| Crystal | Symmetry | Method | Electron mass (along c) [m_e] | Electron mass (along b) [m_e] | Electron mass (along a) [m_e] |
|---|---|---|---|---|---|
| Bi2CuAlS5 | Cmc2_1 | r2SCAN | 0.79 | 0.90 | 1.1 |